Simulation summary

Experimentally, Sb (R-3m) has a density of 6.697 g/cm³ (α (rhombohedral), 299 K) and a = 4.3, c = 11.24 Å (A7, hexagonal axes).
Q: What does PBEsol give for rhombohedral Sb [No. 166]?
A: The theoretical density is 6.768 g/cm³, the nearest-neighbor distance averaged over all atoms is 2.931 angstrom, the unit-cell parameter a is 4.327 angstrom, the lattice parameter c is 11.05 angstrom and the avg. NN distance at the Sb site (6 neighbors) is 3.114 angstrom.

Task: estimate the PBEsol result for Be1 Cd1 S1 Se1 [No. 156].
Answer: theoretical density 4.672 g/cm³, nearest-neighbor distance averaged over all atoms 2.233 angstrom, unit-cell parameter a 3.843 angstrom, lattice parameter c 6.460 angstrom and avg. NN distance at the Be site (4 neighbors) 2.259 angstrom

Task: estimate the PBEsol result for ordered AlSb0.25P0.75 [No. 215].
Answer: theoretical density 2.992 g/cm³, nearest-neighbor distance averaged over all atoms 2.422 angstrom, unit-cell parameter a 5.636 angstrom, average nearest-neighbor distance around Sb (CN = 4) 2.570 angstrom and average nearest-neighbor distance around P (CN = 4) 2.400 angstrom

Q: What does PBEsol give for C3 Ti1 Zr2 [No. 139]?
A: The theoretical density is 6.197 g/cm³, the nearest-neighbor distance averaged over all atoms is 2.216 angstrom, the unit-cell parameter a is 3.235 angstrom, the lattice parameter c is 13.64 angstrom and the avg. NN distance at the Ti site (6 neighbors) is 2.258 angstrom.

Q: What does PBEsol give for Mg3S2Se [I-4m2]?
A: The theoretical density is 2.525 g/cm³, the nearest-neighbor distance averaged over all atoms is 2.472 angstrom, the unit-cell parameter a is 4.066 angstrom, the lattice parameter c is 17.19 angstrom and the avg. NN distance at the Mg site (4 neighbors) is 2.488 angstrom.

Experimentally, MgS (cubic, Fm-3m) has a density of 2.68 g/cm³ (298 K).
Q: What does PBEsol give for wurtzite MgS [No. 186]?
A: The theoretical density is 2.079 g/cm³, the nearest-neighbor distance averaged over all atoms is 2.444 angstrom, the unit-cell parameter a is 4.025 angstrom, the lattice parameter c is 6.417 angstrom and the avg. NN distance at the Mg site (4 neighbors) is 2.446 angstrom.

Task: estimate the r2SCAN result for Al1 Ru2 Ta1 [No. 123].
Answer: theoretical density 11.70 g/cm³, nearest-neighbor distance averaged over all atoms 2.657 angstrom, unit-cell parameter a 3.099 angstrom, lattice parameter c 6.060 angstrom and avg. NN distance at the Al site (12 neighbors) 2.788 angstrom

Q: What does PBEsol give for C1 N1 Ru1 Ti1 [No. 156]?
A: The theoretical density is 6.498 g/cm³, the nearest-neighbor distance averaged over all atoms is 1.934 angstrom, the unit-cell parameter a is 3.174 angstrom, the lattice parameter c is 5.126 angstrom and the avg. NN distance at the Ru site (6 neighbors) is 2.388 angstrom.